{"formula": "Ce₂FeO₅", "sg": "Pnma", "xc": "DFT (r2SCAN)", "maximum local magnetic moment [Bohr magnetons]": 3.64, "J_s [T]": 0.00, "min(E_non-FM) − E_FM [meV per magnetic atom]": -105}
{"formula": "In₃Sn", "sg": "C2/m", "xc": "r2SCAN+rVV10", "net spin moment [μ_B/atom]": 0.00}